Q: What does RPBE//rev-vdW-DF2 give for the loss of one H atom from adsorbed CNH to the Mo(321) surface, leaving CN* and H*?
A: The activation barrier from the adsorbed reactant is 1.11 eV.